{"formula": "hexagonal GaN", "case": "interstitial tantalum atom, spin state with total moment 1 μB for defect charge +4 and 0 μB for defect charge +3, metastable form of the defect at charge +4", "xc": "HISS", "remark": "the same atoms are lower as another defect; an unsure charge correction; such values missed their lab check", "vertical luminescence energy for conduction-band electron capture, initial defect charge +4 [eV]": 2.15, "vertical photoionization energy for electron emission from charge state +3 [eV]": 3.77, "vertical transition energy for radiative hole capture, initial charge state +3 [eV]": 0.29, "vertical valence-band-to-defect transition energy, initial charge +4 [eV]": 1.91}
{"formula": "α-Al2O3", "sg": "R-3c", "case": "interstitial Mo, net spin 1 μB at charge -1 and 0 μB at charge -2", "xc": "DD-r2SCAN", "remark": "one charge is never the lowest (negative U); such values missed their lab check", "vertical luminescence energy for conduction-band electron capture, initial defect charge -1 [eV]": 1.08, "vertical photoionization energy for electron emission from charge state -2 [eV]": 3.33, "vertical transition energy for radiative hole capture, initial charge state -2 [eV]": 6.82, "vertical valence-band-to-defect transition energy, initial charge -1 [eV]": 9.06}
{"formula": "monoclinic HfO2", "sg": "P2_1/c", "case": "tantalum substitutional on hafnium neighboring a nitrogen substitutional on oxygen, O site in a shell of 3 Hf, mean radius 2.08 Å, charge states +3 and +2 with net moments of 1 μB and 0 μB respectively, the +2 state being metastable", "xc": "DD-r2SCAN", "remark": "one charge is never the lowest (negative U); the pair isn't bound at some charges; such values missed their lab check", "vertical luminescence energy for conduction-band electron capture, initial defect charge +3 [eV]": 2.97, "vertical photoionization energy for electron emission from charge state +2 [eV]": 5.66}
{"formula": "monoclinic O2Zr", "case": "platinum substitutional on zirconium, total magnetic moment 0 μB for q = -2 and 1 μB for q = -3", "xc": "HISS", "remark": "one charge is never the lowest (negative U); the host also self-traps holes; such values missed their lab check", "vertical transition energy for radiative hole capture, initial charge state -3 [eV]": 4.03}
{"formula": "zinc-blende GeSi", "sg": "F-43m", "case": "silicon vacancy neighboring a boron substitutional on silicon, alloy with ordered site occupancy, spin-only moment 2 μ_B at charge state -1, 1 μ_B at charge state -2", "xc": "HSE06", "remark": "the spin is unsure; the pair isn't bound at some charges; such energies were too low in their lab check", "vertical luminescence energy for conduction-band electron capture, initial defect charge -1 [eV]": 0.13, "vertical photoionization energy for electron emission from charge state -2 [eV]": 0.48, "vertical transition energy for radiative hole capture, initial charge state -2 [eV]": 0.61, "vertical valence-band-to-defect transition energy, initial charge -1 [eV]": 0.97}
{"formula": "HfO4Zr", "sg": "Pc", "case": "oxygen divacancy, Hf2Zr1-coordinated O site (⟨d⟩ 2.11 Å) and Hf2Zr2-coordinated O site (⟨d⟩ 2.19 Å), net magnetization 0 μB at charge +2, 1 μB at charge +1", "xc": "r2SCAN", "remark": "a lower electronic state was found; such energies were too low in their lab check", "vertical luminescence energy for conduction-band electron capture, initial defect charge +2 [eV]": 0.32, "vertical photoionization energy for electron emission from charge state +1 [eV]": 2.55}
{"formula": "rutile TiO2", "sg": "P42/mnm", "case": "Re on Ti's site, net spin 1 μB at charge +2 and 2 μB at charge +1, in a metastable form at charge +1", "xc": "HSE06", "remark": "depends on the cell's size; the host also self-traps holes; such energies were too low in their lab check", "vertical transition energy for radiative hole capture, initial charge state +1 [eV]": 1.34, "vertical valence-band-to-defect transition energy, initial charge +2 [eV]": 3.07}
{"formula": "β-N4Si3", "case": "carbon substitutional on nitrogen neighboring a boron substitutional on silicon, N site, CN = 3 (Si), d_avg = 1.73 Å, M = 0 μB (q = +2), 1 μB (q = +1)", "xc": "HSE06", "remark": "such energies were too low in their lab check", "vertical luminescence energy for conduction-band electron capture, initial defect charge +2 [eV]": 3.52, "vertical valence-band-to-defect transition energy, initial charge +2 [eV]": 2.25}
{"formula": "tetragonal O3SrTi", "sg": "I4/mcm", "case": "osmium substitutional on titanium, total magnetic moment 1 μB for q = +3 and 2 μB for q = +2", "xc": "r2SCAN", "remark": "depends on the cell's size; may include a distortion of the host itself; such energies were too low in their lab check", "vertical luminescence energy for conduction-band electron capture, initial defect charge +3 [eV]": 0.90, "vertical valence-band-to-defect transition energy, initial charge +3 [eV]": 1.40}
{"formula": "BN", "sg": "F-43m", "case": "nitrogen on the boron site, total magnetic moment 1 μB for q = +1 and 0 μB for q = 0", "xc": "DD-r2SCAN", "remark": "such values missed their lab check", "vertical luminescence energy for conduction-band electron capture, initial defect charge +1 [eV]": 2.43, "vertical photoionization energy for electron emission from charge state 0 [eV]": 4.46, "vertical transition energy for radiative hole capture, initial charge state 0 [eV]": 2.22, "vertical valence-band-to-defect transition energy, initial charge +1 [eV]": 4.25}
{"formula": "α-quartz SiO2", "sg": "P3221", "case": "Sn on Si's site next to interstitial H, net spin 0 μB at charge +1 and 1 μB at charge 0", "xc": "DD-r2SCAN", "remark": "such values missed their lab check", "vertical luminescence energy for conduction-band electron capture, initial defect charge +1 [eV]": 2.38, "vertical photoionization energy for electron emission from charge state 0 [eV]": 6.98, "vertical transition energy for radiative hole capture, initial charge state 0 [eV]": 3.60, "vertical valence-band-to-defect transition energy, initial charge +1 [eV]": 8.20}
{"formula": "ZB AsGa", "case": "gallium vacancy neighboring a tellurium substitutional on arsenic, total magnetic moment 2 μB for q = 0 and 1 μB for q = -1", "xc": "HSE06", "remark": "such energies were too low in their lab check", "vertical luminescence energy for conduction-band electron capture, initial defect charge 0 [eV]": 0.87, "vertical valence-band-to-defect transition energy, initial charge 0 [eV]": 0.47}
{"formula": "diamond cubic Si", "sg": "Fd-3m", "case": "Au on Si's site next to Sn on Si's site, net spin 2 μB at charge +1 and 1 μB at charge 0", "xc": "HISS", "remark": "the spin is unsure; such values missed their lab check", "vertical luminescence energy for conduction-band electron capture, initial defect charge +1 [eV]": 0.80, "vertical photoionization energy for electron emission from charge state 0 [eV]": 1.13, "vertical transition energy for radiative hole capture, initial charge state 0 [eV]": 0.29, "vertical valence-band-to-defect transition energy, initial charge +1 [eV]": 0.62}
{"formula": "cubic Y2O3", "sg": "Ia-3", "case": "N on O's site, net spin 1 μB at charge +2 and 0 μB at charge +1", "xc": "HSE06", "remark": "one charge is never the lowest (negative U); the spin is unsure; such energies were too low in their lab check", "vertical luminescence energy for conduction-band electron capture, initial defect charge +2 [eV]": 2.31, "vertical photoionization energy for electron emission from charge state +1 [eV]": 4.93}
{"formula": "beta-Ga2O3", "sg": "C2/m", "case": "oxygen vacancy neighboring a carbon substitutional on oxygen, on O bonded to 3 Ga at 1.91 Å on average and O bonded to 4 Ga at 2.01 Å on average, magnetization 0 μB per cell at charge 0 and 1 μB per cell at charge -1", "xc": "HISS", "remark": "one charge is never the lowest (negative U); the host also self-traps holes; such values missed their lab check", "vertical transition energy for radiative hole capture, initial charge state -1 [eV]": 2.72}
{"formula": "4H-CSi", "sg": "P6_3mc", "case": "silicon on the carbon site neighboring a magnesium substitutional on silicon, hexagonal (h) Si site and quasicubic (k) C site, spin moment 2 μB (q = +2) and 1 μB (q = +1), metastable at q = +2", "xc": "r2SCAN", "remark": "it has rearranged away from the named sites; one charge is never the lowest (negative U); such energies were too low in their lab check", "vertical luminescence energy for conduction-band electron capture, initial defect charge +2 [eV]": 1.53, "vertical valence-band-to-defect transition energy, initial charge +2 [eV]": 1.07}
{"formula": "MgO", "sg": "Fm-3m", "case": "mercury substitutional on magnesium, total magnetic moment 2 μB for q = +2 and 1 μB for q = +1", "xc": "HSE06", "remark": "such energies were too low in their lab check", "vertical luminescence energy for conduction-band electron capture, initial defect charge +2 [eV]": 4.98, "vertical valence-band-to-defect transition energy, initial charge +2 [eV]": 1.56}
{"formula": "argutite (GeO2)", "case": "oxygen vacancy, total magnetic moment 1 μB for q = +1 and 0 μB for q = 0", "xc": "HSE06", "remark": "one charge is never the lowest (negative U); such energies were too low in their lab check", "vertical luminescence energy for conduction-band electron capture, initial defect charge +1 [eV]": 0.07, "vertical photoionization energy for electron emission from charge state 0 [eV]": 2.66, "vertical transition energy for radiative hole capture, initial charge state 0 [eV]": 1.11, "vertical valence-band-to-defect transition energy, initial charge +1 [eV]": 3.70}
{"formula": "zinc-blende InP", "sg": "F-43m", "case": "arsenic substitutional on indium, total magnetic moment 0 μB for q = +2 and 1 μB for q = +1", "xc": "HSE06", "remark": "such energies were too low in their lab check", "vertical luminescence energy for conduction-band electron capture, initial defect charge +2 [eV]": 0.45, "vertical photoionization energy for electron emission from charge state +1 [eV]": 0.98, "vertical transition energy for radiative hole capture, initial charge state +1 [eV]": 0.37, "vertical valence-band-to-defect transition energy, initial charge +2 [eV]": 0.90}
{"formula": "hexagonal La2O3", "sg": "P-3m1", "case": "germanium substitutional on lanthanum, spin state with total moment 1 μB for defect charge 0 and 0 μB for defect charge -1, metastable form of the defect at charge -1", "xc": "HISS", "remark": "one charge is never the lowest (negative U); such values missed their lab check", "vertical luminescence energy for conduction-band electron capture, initial defect charge 0 [eV]": 0.47, "vertical photoionization energy for electron emission from charge state -1 [eV]": 4.28}
{"formula": "rutile O2Sn", "sg": "P4_2/mnm", "case": "silver substitutional on tin, total magnetic moment 0 μB for q = +1 and 1 μB for q = 0", "xc": "DD-r2SCAN", "remark": "a lower electronic state was found; such values missed their lab check", "vertical luminescence energy for conduction-band electron capture, initial defect charge +1 [eV]": 1.80, "vertical photoionization energy for electron emission from charge state 0 [eV]": 3.62, "vertical transition energy for radiative hole capture, initial charge state 0 [eV]": 0.37, "vertical valence-band-to-defect transition energy, initial charge +1 [eV]": 2.19}
{"formula": "w-AlN", "case": "interstitial hydrogen atom neighboring a calcium substitutional on aluminum, total magnetic moment 1 μB for q = +1 and 0 μB for q = 0", "xc": "r2SCAN", "remark": "such energies were too low in their lab check", "vertical luminescence energy for conduction-band electron capture, initial defect charge +1 [eV]": 4.15, "vertical valence-band-to-defect transition energy, initial charge +1 [eV]": 0.75}
{"formula": "cubic diamond (C)", "case": "sulfur-vacancy complex, total magnetic moment 1 μB for q = -1 and 0 μB for q = -2", "xc": "HISS", "remark": "such values missed their lab check", "vertical luminescence energy for conduction-band electron capture, initial defect charge -1 [eV]": 0.67, "vertical photoionization energy for electron emission from charge state -2 [eV]": 1.11, "vertical transition energy for radiative hole capture, initial charge state -2 [eV]": 4.91, "vertical valence-band-to-defect transition energy, initial charge -1 [eV]": 5.35}